formula; symmetry; system; functional; volume [Å³ per atom]
rhombohedral Zr₃Mo₂C₂N₃; R3m; at p = 5 GPa; r²SCAN; 11.5
rhombohedral La₂NiVO₆; R-3; at p = 1.5 GPa; r²SCAN; 11.7